Computed values

Within transition-state theory on HSE06-D3(BJ)//r2SCAN+rVV10, the etch step (*O)3Si(OH) + HF(g) + H2O(g) → (*O)3SiF + H2O(g) + H2O(g) (HF replacing OH, with H2O as the proton's relay) on a-SiO2, surface OH number density = 4.1 per nm² (at a site where one Si atom starts bonded to O at 1.60, O at 1.63, O at 1.64, O at 1.64 Å, 1.45 nm² cell) (remark: r2SCAN+rVV10 missed its lab check on barriers; one patch of a glass that a learned potential made; one site of one small amorphous model; the products lie above the transition state; the surface is metastable, as it has a lower form) is found to have a log10 of the rate constant of crossing the barrier in s⁻¹ (from the adsorbed state, 25 °C) of -3.3, a log10 of the rate constant of crossing the barrier in s⁻¹ (from the adsorbed state, 250 °C) of 3.3 and a log10 of the rate constant of crossing the barrier in s⁻¹ (from the adsorbed state, 600 °C) of 6.9. The etch step *MoO2F + *F → MoO2F2(g) (the Mo is an adatom, and takes F from the terrace) on Mo(110) with 3.6×10¹⁴ F/cm² on its terrace (1.12 nm² cell) was studied in transition-state theory on rev-vdW-DF2//r2SCAN+rVV10 (remark: not checked against measurements; the products lie above the transition state), where its log10 of the rate constant of crossing the barrier in s⁻¹ (from the start of the path, 25 °C) equals 2.0, its log10 of the rate constant of crossing the barrier in s⁻¹ (from the start of the path, 250 °C) equals 6.6 and its log10 of the rate constant of crossing the barrier in s⁻¹ (from the start of the path, 600 °C) equals 9.1. The reaction H* + H* → H2(g) (recombinative desorption) at neighbouring atoms of two dimers in one row (Si-H and Si-H) on H-covered Si(001)-2×1, with one As atom just under the site (2.36 nm² cell) was studied in transition-state theory on HSE06-D3(BJ)//r2SCAN+rVV10 (remark: r2SCAN+rVV10 missed its lab check on barriers; its electronic state is in doubt), where its log10 of the rate constant of crossing the barrier in s⁻¹ (400 °C) equals 1.8, its log10 of the rate constant of crossing the barrier in s⁻¹ (600 °C) equals 4.5, its log10 of the rate constant of crossing the barrier in s⁻¹ (800 °C) equals 6.2 and its log10 of the rate constant of crossing the barrier in s⁻¹ (1000 °C) equals 7.3. Within transition-state theory on RPBE//r2SCAN+rVV10, the reaction F* + H* → HF (ligand's removal by adsorbed hydrogen; following HF → F* + H*) on uncovered Ir(111) surface (1.02 nm² cell) (remark: not checked against measurements) is found to have a log10 of the rate constant of crossing the barrier in s⁻¹ (from the start of the path, 100 °C) of 6.4, a log10 of the rate constant of crossing the barrier in s⁻¹ (from the start of the path, 200 °C) of 7.8, a log10 of the rate constant of crossing the barrier in s⁻¹ (from the start of the path, 300 °C) of 8.7 and a log10 of the rate constant of crossing the barrier in s⁻¹ (from the start of the path, 400 °C) of 9.3. Within transition-state theory on r2SCAN+rVV10, the reaction H* + H* → H2(g) (recombinative desorption) at facing atoms of two dimer rows (Si-H and Si-H) on hydrogen-covered silicon (001) 2×1 surface (2.36 nm² cell) (remark: this method missed its lab check on barriers) is found to have a log10 of the rate constant of crossing the barrier in s⁻¹ (400 °C) of -5.3, a log10 of the rate constant of crossing the barrier in s⁻¹ (600 °C) of -1.0, a log10 of the rate constant of crossing the barrier in s⁻¹ (800 °C) of 1.8 and a log10 of the rate constant of crossing the barrier in s⁻¹ (1000 °C) of 3.6. Within transition-state theory on HSE06-D3(BJ)//r2SCAN+rVV10, the reaction O-H* + HfCl4 → O-HfCl3* + HCl (first ligand exchange) on non-crystalline Ta2O5 bearing 4.7 surface OH groups per nm² (1.27 nm² cell) (remark: r2SCAN+rVV10 missed its lab check on barriers; one patch of a glass that a learned potential made) is found to have a log10 of the rate constant of crossing the barrier in s⁻¹ (from the adsorbed state, 100 °C) of 5.3, a log10 of the rate constant of crossing the barrier in s⁻¹ (from the adsorbed state, 200 °C) of 7.1, a log10 of the rate constant of crossing the barrier in s⁻¹ (from the adsorbed state, 300 °C) of 8.3 and a log10 of the rate constant of crossing the barrier in s⁻¹ (from the adsorbed state, 400 °C) of 9.1. The etch step (*Ge)2(*GeH)GeH + H2O(g) + H2O(g) → (*Ge)(*GeH)GeH(OH) + *GeH + H2O(g) (H2O breaking the Ge-Ge back bond, with a second H2O as the proton's relay) on Ge(100)-(2×1), with one H on each dimer atom (1.28 nm² cell) was studied in transition-state theory on rev-vdW-DF2//r2SCAN+rVV10 (remark: r2SCAN+rVV10 missed its lab check on barriers), where its log10 of the rate constant of crossing the barrier in s⁻¹ (from the adsorbed state, 25 °C) equals -17.2, its log10 of the rate constant of crossing the barrier in s⁻¹ (from the adsorbed state, 250 °C) equals -5.6 and its log10 of the rate constant of crossing the barrier in s⁻¹ (from the adsorbed state, 600 °C) equals 0.4. The reaction O-H* + Ru(EtCp)2 → O-Ru(EtCp)* + EtCpH (first ligand exchange) on hydroxylated (-111) surface of monoclinic HfO2, bearing 2.3 terminal and 2.3 bridging OH groups per square nanometre (1.31 nm² cell) was studied in transition-state theory on HSE06-D3(BJ)//r2SCAN+rVV10 (remark: r2SCAN+rVV10 missed its lab check on barriers; the products lie above the transition state; the reference surface relaxed to a lower form), where its log10 of the rate constant of crossing the barrier in s⁻¹ (from the adsorbed state, 100 °C) equals -15.9, its log10 of the rate constant of crossing the barrier in s⁻¹ (from the adsorbed state, 200 °C) equals -9.9, its log10 of the rate constant of crossing the barrier in s⁻¹ (from the adsorbed state, 300 °C) equals -5.9 and its log10 of the rate constant of crossing the barrier in s⁻¹ (from the adsorbed state, 400 °C) equals -3.1.